Computed values

formula & system & theory & remark & result \\
\hline
amorphous SiO$_2$ with 4.1×10¹⁴ OH/cm² & reaction O-[C3H9Si]* + MoOF4 → O-MoOF3* + [C3H9Si]F at a full inhibitor layer of (dimethylamino)trimethylsilane (bound by SiMe3(NMe2) + H* → SiC3H9* + C2H7N; 2.8 per nm²), 10 Pa gas pressure, 1.45 nm² cell & transition-state theory on HSE06-D3(BJ)//r2SCAN+rVV10 & not checked against measurements; an unconfirmed saddle; one patch of a glass that a learned potential made; the slab has a lower form; with estimated vibrations & Arrhenius E$_a$ of the reaction from the adsorbed state at 400 °C 1.24 eV; log10 of the forward rate constant from the adsorbed state (s⁻¹) at 400 °C 2.0; log10 of the backward rate constant (s⁻¹) at 400 °C 1.1; decadic logarithm of the reaction probability per incident molecule at 400 °C -11.0 \\
m-HfO$_2$ & Mo interstitial defect, net magnetization 1 μB (q = -3), 0 μB (q = -4) & hybrid DFT (HSE06) & one charge is never the lowest (negative U); the host also self-traps holes; such values missed their lab check & luminescence band width at 0 K for capture of a hole by the defect with charge -4 0.40 eV \\
β-Ga$_2$O$_3$ & O vacancy, O site with Ga coordination number 3 and average bond distance 1.87 Å, supercell moment 1 μB for charge +1, 0 μB for charge 0, metastable atomic arrangement for charge +1 & HISS & one charge is never the lowest (negative U); the host also self-traps holes; such values missed their lab check & luminescence band width at 0 K for capture of a hole by the defect with charge 0 0.54 eV \\
reaction BC* → B* + C* on Al/Sc-terminated Al3Sc(111) & - & r2SCAN+rVV10//rev-vdW-DF2 & the same calculation in rev-vdW-DF2 missed its lab check & activation energy (E$_a$) relative to the adsorbed reactant state 1.18 eV \\
adlayer of OH on the Si termination of NbSi$_2$(10$\bar{1}$2) & lateral cell area: 1.53 nm² & rev-vdW-DF2 & not checked against measurements; the surface itself rearranges & ΔE$_f$ per adsorbate at 7.8 nm^-2 vs. H$_2$O(g) and H$_2$(g), mean -1.09 eV; ΔE$_f$ per adsorbate at 9.8 nm^-2 vs. H$_2$O(g) and H$_2$(g), mean -1.09 eV; ΔE$_f$ per adsorbate at 11.7 nm^-2 vs. H$_2$O(g) and H$_2$(g), mean -1.05 eV; ΔE$_f$ per adsorbate at 13.7 nm^-2 vs. H$_2$O(g) and H$_2$(g), mean -1.04 eV \\
amorphous In-Ga-Zn oxide (In:Ga:Zn = 3:1:2) & O atom (neighbours Ga at 1.87 Å (which has 5 O), Zn at 1.97 Å (4 O), In at 2.07 Å (6 O), Zn at 2.32 Å (4 O); 3.83 Å from the defect) at interstitial H (charge -1; as H on metal; nearest metals Zn at 1.7 Å, Zn at 1.7 Å, In at 3.0 Å, In at 3.2 Å and Ga at 3.3 Å) & LAK ΔSCF on r2SCAN geometries & not checked against measurements; a learned potential made the glass; the structure isn't a minimum in HSE06; usually not the lowest form at this charge; includes a lasting rearrangement of the glass; without the cell's charged background, about 0.2 eV higher per unit of positive charge & ΔBE(O 1s) relative to the O mean in the defect-free film 0.06 eV \\
HfO$_2$:La (Pca2₁, 12.5% cation-site substitution, 3.12% of O sites vacant for charge balance) & biaxially strained (0%) (001) film, one Hf$_{28}$La$_4$O$_{62}$ special quasi-random supercell, monodomain state, direction 1 the long axis and direction 3 the polar axis, with P measured from fluorite & DFT (r2SCAN) & not checked against measurements & substrate-clamped piezoelectric constant d$_{33}$,f in the out-of-plane direction -1.84 pm/V \\
unsupported (001) slab of rutile TiO$_2$ (space group P42/mnm) containing 10 cation layers & clean slab with optimized in-plane lattice vectors, areas as cleaved & one-shot HSE06 on r2SCAN+rVV10 orbitals and geometries & not checked against measurements; the k-mesh can miss a band edge & IP (average of both sides) 6.99 eV \\
ZnEt2 adsorbed on Si0.5Ge0.5(100)-(2×1), with one Cl on each dimer atom & coverage 0.82 per nm², reacted: split into ZnC2H5Cl (with Cl from the surface, on Cl) and C2H5 (on Ge), 1 Zn-C bond opened & rev-vdW-DF2//r2SCAN+rVV10 & not checked against measurements; one random arrangement of the alloy; other products may be lower & energy change on reactive adsorption of the gas-phase molecule (negative if exothermic) -1.43 eV \\
CCCCC* → CCC* + C2* on Si-terminated IrSi(011) (lattice parameters b < a < c) & - & harmonic transition-state theory on rev-vdW-DF2 & this method missed its lab check on barriers & log10(k$_f$/s⁻¹) at 200 °C -1.2; log10(k$_f$/s⁻¹) at 300 °C 1.2; log10(k$_f$/s⁻¹) at 400 °C 2.8; log10(k$_{rev}$/s⁻¹) at 300 °C, per site at unit coverages 5.0 \\
amorphous InGaZnO4 (cooled at 3 K/ps) & O atom (bonded to 1 In, 1 Ga and 2 Zn; 2.56 Å from the defect) at an O vacancy holding one H (charge -1; as H on metal; the missing O was bonded to 1 In, 1 Ga and 1 Zn; nearest metals In at 1.7 Å, Ga at 1.8 Å, Zn at 2.1 Å, Zn at 2.8 Å and Ga at 3.1 Å) & LAK on r2SCAN geometries & such values missed their lab check; a learned potential made the glass; metals trap two of the electrons, and in HSE06 such forms are almost never as stable as charge +1 & ¹⁷O C_Q -3.02 MHz \\
surface decomposition of CH$_2$NCH$_2$* to CH$_2$NCH* + H* on the Si termination of tetragonal-phase WSi$_2$(112) & - & harmonic transition-state theory on r2SCAN+rVV10//rev-vdW-DF2 & the same calculation in rev-vdW-DF2 missed its lab check on barriers & log10(k$_f$/s⁻¹) at 200 °C 1.8; log10(k$_f$/s⁻¹) at 300 °C 3.8; log10(k$_f$/s⁻¹) at 400 °C 5.2; log10(k$_{rev}$/s⁻¹) at 300 °C, per site at unit coverages 5.0 \\